According to revPBE+D3(BJ), Ba3Al3Si2Ge (space group R32) (remark: doubtful: it includes the strain energy of another functional's geometry) has an enthalpy of mixing ΔH_mix from the P-6m2 end members BaAlGe and BaAlSi of -0.552 meV/atom.